## alpha-gallium mononitride, P-on-N substitution (PN), charge 0
DFT-r2SCAN results
remark: such values missed their lab check, which had only other elements
initial-state contribution to the Ga 2p XPS binding-energy shift from the pristine crystal, averaged over 4 atoms 2.2 Å from the defect centre: 0.09 eV
initial-state Ga 2p core-level binding energy shift relative to the pristine crystal for an atom 3.2 Å from the defect center: 0.11 eV
initial-state Ga 2p core-level binding energy shift relative to the pristine crystal for an atom 3.7 Å from the defect center: 0.05 eV

## bond scission of adsorbed CH2CHCHCH2O that gives CH2CHCHCH2* and O* on rhodium (211)
optB88-vdW//rev-vdW-DF2 results
remark: not checked against measurements
reaction energy at infinite separation of the adsorbed species: -0.77 eV

## gas-phase reaction Zr(MeCp)2Me(OMe) + NH3 → Zr(MeCp)Me(NH2)(OMe) + MeCpH
transition-state theory on PBE0-D3(BJ) results
remark: not checked against measurements; the barrier from the reactants' complex may be much higher
decadic logarithm of the rate per molecule (s⁻¹) at T = 200 °C with 100 Pa of the co-reactant: -11.9
decadic logarithm of the rate per molecule (s⁻¹) at T = 300 °C with 100 Pa of the co-reactant: -9.4
decadic logarithm of the rate per molecule (s⁻¹) at T = 400 °C with 100 Pa of the co-reactant: -7.6

## vacancy-compensated P42/nmc HfO2 with 6.25 cation% Al and 1.56% of the O sites empty (dopants filling adjacent cation layers in sequence, layer normal along c of the polar phase), stress-free, Hf30Al2O63 cell
r2SCAN+rVV10 results
remark: the tetragonal cell is distorted, and is tetragonal only on average
mean net Bader charge of Al: 2.58 e
mean net Bader charge of Hf: 2.73 e
mean net Bader charge of O: -1.38 e

## monoclinic zirconium(IV) oxide, Os-on-Zr substitution (OsZr), in its lowest form at each charge
DD-r2SCAN results
remark: not checked against measurements
trace of the relaxation volume tensor for q = +1, EF at the VBM: -1.8 Å^3
defect relaxation volume in charge state +1 at EF = E_CBM: -1.5 Å^3

## gas-phase dissociative ionization e⁻ + AsCl2(NHMe) → AsCl(NHMe) + Cl⁺ + 2 e⁻
PBE0-D3(BJ)//ωB97X-D3(BJ) results
remark: not checked against measurements
minimum energy thermochemically required for the reaction at 0 K: 16.30 eV

## single gas-phase pair of neutral Rb and Pd atoms, lowest electronic state found, spin-unrestricted
scalar-relativistic r2SCAN results
number of excess majority-spin electrons at a distance of 2.4 Å: 1

## alpha-quartz silicon(IV) oxide [P3221], Li–N defect pair (Li(i)–N(O)), charge 0, atom: Si with 1 N at 1.63 Å, 3 O at 1.63 to 1.69 Å and 1 Li at 2.52 Å, 1.6 Å from the defect
PBEsol ΔSCF on r2SCAN geometries results
remark: such values missed their lab check; the frozen core may make Si's shifts 10 to 20% too large
Si 2p core-electron binding energy shift (ΔCEBE) relative to the pristine lattice: -1.06 eV

## Cl occupying an Al site at the coincidence-site-lattice Σ7 (321)[-111] symmetric tilt boundary in CsCl-type RuAl, substituting on the most open Al site, one solute atom per 1.00 nm²
DFT-r2SCAN results
remark: not checked against measurements
bulk-to-segregation-site energy difference for the solute, substitutional in bulk RuAl as reference (negative = exothermic segregation): -1.04 eV

## β-Ga2O3 (C2/m) with In on 8.33% of the Ga sites (3.2×10²¹ cm⁻³), periodic array of neutral dopants, site beside 6 O, at the undoped r2SCAN lattice, no spin-orbit coupling
DFT-r2SCAN results
remark: the same calculation in HSE06 missed its lab check
computed bandgap shift upon doping, measured between the host-like band edges: 0.055 eV

## gaseous SiFBr, name: bromofluorosilylene
binary-encounter-Bethe (BEB) theory on Hartree-Fock orbitals with an ωB97M-V threshold results
remark: not checked against measurements
ionization rate constant Kiz for Maxwellian electrons at Te = 2 eV: 2.2e-16 m³/s
ionization rate constant Kiz for Maxwellian electrons at Te = 3 eV: 1.9e-15 m³/s
ionization rate constant Kiz for Maxwellian electrons at Te = 5 eV: 1.2e-14 m³/s
ionization rate constant Kiz for Maxwellian electrons at Te = 10 eV: 5.8e-14 m³/s

## the aqueous cleavage of the Si-O bond of Si(CH(CH3)2)(OH)2-OSiH3 (a cluster model of a low-k film or a silane's monolayer) by HF with H3O⁺, 3 further explicit waters, etchant at 1 mol/L, its parts already together, associative path
LC-ωPBE-D3(BJ)/SMD//B3LYP-D4 results
remark: this method missed its lab check
ΔG of the reactant complex vs. separated reactants (25 °C): 30.1 kJ/mol
ΔG_TS1 vs. isolated reactants (Si–F bond making plus 2 H transfers, T = 25 °C): 72.4 kJ/mol
free energy of intermediate 1 (adduct) at 25 °C with respect to the separated reactants: 33.2 kJ/mol
Gibbs free energy of the second transition state (H transfer) relative to the separated reactants at 25 °C: 53.9 kJ/mol
G_rel of intermediate 2 (adduct, 25 °C, reference: reactants at infinite separation): 55.7 kJ/mol
relative Gibbs energy of the third transition state (hydrogen transfer, 25 °C, separated reactants = 0): 55.6 kJ/mol

## freestanding (010)-oriented antipolar Pbca HfO2 thin film with a thickness of 6 cation layers, indexed on a 10.0 × 5.2 × 5.0 Å cell, with 5 H2O taken up on each face per 50 Å² cell
r2SCAN+rVV10 results
remark: not checked against measurements
tensile surface stress along the 5.04 Å in-plane lattice vector (compression negative): -2.16 N/m
surface stress component perpendicular to the 5.04 Å axis (positive in tension): -0.46 N/m
shear surface stress abs(f12) (axis 1 along the 5.04 Å lattice vector): 0.00 N/m

## amorphous Ta2O5 with 4.7 OH/nm², reaction O-[C3H9Si]* + Ru(EtCp)2 → O-Ru(EtCp)* + [C3H9Si]EtCp (Ru(EtCp)2 = bis(ethylcyclopentadienyl)ruthenium) at a full inhibitor layer of (dimethylamino)trimethylsilane (bound by SiMe3(NMe2) + H* → SiC3H9* + C2H7N; 3.9 per nm²), less one molecule per cell,, 1.27 nm² cell, gas at 10 Pa
transition-state theory on rev-vdW-DF2//r2SCAN+rVV10 results
remark: not checked against measurements; a higher saddle may lie on the way; crowded by its periodic images; from a constrained structure, not a true saddle; one patch of a glass that a learned potential made; the slab has a lower form; with estimated vibrations
log k (base 10, k in s⁻¹) for the surface reaction from the adsorbed state at 250 °C: -17.3

## non-crystalline In-Ga oxide of metal composition In:Ga = 1:5, O atom (bonded to 3 Ga at 1.81 to 2.07 Å), defect-free, quenched sample 1
LAK on r2SCAN geometries results
remark: such values missed their lab check; a learned potential made the glass
¹⁷O NMR quadrupolar coupling parameter C_Q: 5.89 MHz

## am-Ga2O3, O atom (bonded to 3 Ga; 2.95 Å from the defect) at an O vacancy (charge 0; the missing O was bonded to 3 Ga; nearest metals Ga at 1.4 Å, Ga at 1.5 Å, Ga at 2.3 Å, Ga at 3.2 Å and Ga at 3.6 Å)
DFT-r2SCAN results
remark: such values missed their lab check; a learned potential made the glass; the sign means little, as η is near 1
¹⁷O NMR quadrupolar coupling parameter C_Q: 5.83 MHz
quadrupole asymmetry parameter η: 0.90

## gold (Au) [Fm-3m], substitutional W dopant (WAu)
DFT-PBEsol results
remark: this method missed its lab check
isotropic elastic dipole (positive for lattice expansion): -1.2 eV

## 2H-tungsten(IV) sulfide, N-on-S substitution (NS), with the pure elements as reservoirs
rev-vdW-DF2 with HSE06 band edges results
remark: not checked against measurements
formation energy with the Fermi level at midgap: 1.19 eV
defect charge state q (EF at midgap): -1 e

## polar orthorhombic (Pca21) ZrO2 with Mn on 9.38% of the cation sites and compensating vacancies on 4.69% of the O sites, stress-free, one quasi-random Zr29Mn3O61 cell, uniform polarization reversal through the tetragonal structure
DFT (LDA) results
remark: not checked against measurements; a more distorted form of the stress-free polar phase is lower; an electronic state is unsure; the tetragonal structure is no minimum here, so the path may pass by others
ΔE between final and initial polarization states, E_final − E_initial, with dopants kept on their original sites: 8.1 meV per formula unit
spontaneous polarization Ps (half the switched charge along c): 41.0 μC/cm2

## the gas-phase dissociative ionization e⁻ + CHClI → CHCl⁺ + I + 2 e⁻
ωB97M-V//ωB97X-D3(BJ) results
remark: not checked against measurements
minimum energy thermochemically required for the reaction at 0 K: 11.39 eV

## La on the Hf sublattice at the 180° domain boundary on (010) in polar orthorhombic Hf0.5Zr0.5O2 (Pca2_1, No. 29), with the tetragonal pattern kept and the polar layers in register, cations ordered in planes that alternate along c, at -2% biaxial strain across the polar axis, charge -1, defect at (0, 0, 0) of the non-polar parent's cell, one defect per 53 Å² of wall
PBEsol on r2SCAN+rVV10 geometries results
remark: not checked against measurements; the periodic cell distorts the wall's potential step; uncorrected for its images' field, which can attract the wall
absolute domain-to-domain energy difference of the defect: 0.022 eV

## amorphous indium gallium zinc oxide with an atomic ratio of In:Ga:Zn = 1:3:2, Zn atom (bonded to 3 O; to 4 O without the defect; 3.59 Å from the defect) at an O vacancy holding two H (charge +2; as one H on metal and a hydroxyl; the missing O was bonded to 2 In and 1 Ga; nearest metals Ga at 1.9 Å, In at 2.1 Å, In at 2.2 Å, Ga at 3.2 Å and Ga at 3.2 Å)
DFT-r2SCAN results
remark: not checked against measurements; a learned potential made the glass; without the cell's charged background, about 0.2 eV higher per unit of positive charge; with the core hole its sign may differ
ΔEB(Zn 1s, initial state) with respect to the pristine-film Zn average: 0.96 eV
change in the atom's initial-state Zn 1s binding energy on introducing the defect: 0.80 eV

## clean molybdenum (110) surface, reaction OMe* → H2C=O* + H* (ligand's decomposition on a metal; following MeOH → OMe* + H), 1.12 nm² cell
rev-vdW-DF2//r2SCAN+rVV10 results
activation energy Ea: 0.88 eV
activation energy of the reverse reaction: 0.68 eV

## am-In2O3, In atom (with a share of the trapped electrons; neighbours O at 2.09, 2.14, 2.14 and 2.28 Å; nearest metal In at 3.08 Å; 1.81 Å from the defect) at an O vacancy holding one H (charge -1; as H on metal; the missing O was bonded to 3 In; nearest metals In at 1.8 Å, In at 1.9 Å, In at 2.2 Å, In at 3.5 Å and In at 3.5 Å)
DFT-r2SCAN results
remark: such values missed their lab check, which had only other elements; a learned potential made the glass; it may ionize in a larger cell; metals trap two of the electrons, and in HSE06 such forms are almost never as stable as charge +1
¹¹⁵In C_Q: -219 MHz
quadrupole asymmetry parameter η: 0.82

## diarsenic triselenide (As2Se3) [C2/m], F interstitial defect (F(i))
DD-RSH-CAM results
remark: a lower state may be missing; this method missed its lab check
maximum stable charge state: 1 e
lower end of the stable charge-state range: -1 e

## H-covered Ge(110) with one adatom bound to each topmost Ge, etch step (*Ge)(*GeH)GeF2 + HF(g) → (*Ge)GeF3 + *GeH2 (HF breaking the Ge-Ge chain bond; once the site has reacted with 1 HF), 1.36 nm² cell
r2SCAN+rVV10 results
Ge-F distance at the transition state (a bond that the reaction forms): 2.00 Å
Ge-H distance at the transition state (a bond that the reaction forms): 1.83 Å
scissile F–H bond length in the transition structure: 1.16 Å
scissile Ge–Ge bond length in the transition-state geometry: 2.98 Å
lower limit of the transition-state imaginary vibrational frequency: 759 cm^-1

## breaking of the germanium–germanium bond in Ge(GeH3)(SiH3)(OH)-GeH3 (a molecular model of SiGe) by the F⁻ ion in water, 3 further explicit waters, etchant at 1 mol/L, direct path with no adduct
ωB97M-V/C-PCM//B3LYP-D4 results
remark: this method missed its lab check; the vibrations don't confirm a saddle
G_rel of the first TS (Ge-F forming, Ge-Ge breaking) at 25 °C, referenced to the free reactants: 111.7 kJ/mol

## Si(111)-H surface with 10.4 nm⁻² of additional adsorbed H on top of one H per top Si atom, 1.15 nm² cell
HSE06//r2SCAN+rVV10 results
remark: a rebuilt layer, which a real surface needn't reach; r2SCAN+rVV10 missed its lab check on level shifts
valence band maximum of the slab relative to vacuum: -5.21 eV
vacuum-aligned CBM energy of the slab: -3.31 eV

## interstitial N in a stack of orthorhombic Hf0.5Zr0.5O2 between W(001) electrodes with 6.0 more O per nm², in the electrode's outer plane at interface 1, 7.5×10¹³ per cm²
DFT-PBEsol results
remark: one site in one model; only its sign was checked against measurements
ΔΦB,n (> 0 when the effective work function increases): 0.01 eV

## rock-salt magnesium monoxide, C-on-O substitution (CO), charge +3, spin 1/2, about Cs symmetry, nucleus: O with 6 Mg at 2.07 to 2.15 Å, 2.48 Å from the atom with the most spin
DD-PBE0 on HSE06 geometries results
remark: this charge is never the stable one
¹⁷O Fermi contact term: -28.1 MHz
oxygen-17 anisotropic hyperfine constant b, defined by A∥ = a + 2b: -9.10 MHz
eQV_zz/h at the ¹⁷O nucleus: 0.82 MHz
integrated spin magnetization in the atom's Voronoi volume: 0.053 electrons

## HCHO(ads) on Ru(10-11)
detailed balance with unit sticking on rev-vdW-DF2 results
remark: this method missed its lab check on binding energies
log10 k_des (s⁻¹) at 200 °C: -3.0
log10 k_des (s⁻¹) at 300 °C: 0.6
log10 k_des (s⁻¹) at 400 °C: 3.1

## the gas-phase dissociative ionization e⁻ + PtF5 → PtF4 + F⁺ + 2 e⁻
B2GP-PLYP-D3(BJ)//ωB97X-D3(BJ) results
remark: not checked against measurements
minimum energy thermochemically required for the reaction at 0 K: 18.68 eV